Simulation summary

formula & symmetry & system & theory & remark & result \\
\hline
delta′-niobium mononitride & - & - & r2SCAN & doubtful & ⟨v$_{F}$⟩ 4.595 10⁵ m/s \\
C1 Ge3 Pb1 Si3 & R3m, no. 160 & lattice parameters set to SnSi$_{3}$CGe$_{3}$ values & r2SCAN & - & near-Fermi-level density of states (DOS, window half-width ≈ 0.2 eV) 0.123 states/eV per atom \\
Ba1 Mn1 Pb2 & I4/mmm, no. 139 & - & PET-OMat-S (machine-learned potential) & - & ΔE$_{f}$ -0.08 eV per atom \\
double perovskite barium yttrium niobate & - & +2% (111) biaxial strain & PBEsol & - & wavenumber of the lowest-lying optical phonon at the Brillouin zone centre (negative if imaginary) -96.82 1/cm; ε$_{∞}$ (isotropic average) 4.875; long-wavelength index of refraction (isotropic average) 2.208; extraordinary minus ordinary refractive index -0.008 \\